Calculated properties

AgSc2 (space group I4/mmm, no. 139) / r2SCAN / lattice parameter along the a axis: 3.319 angstrom / cell length c: 11.97 angstrom / density ρ: 4.981 g/cm3 / average distance from each atom to its closest neighbor: 2.958 angstrom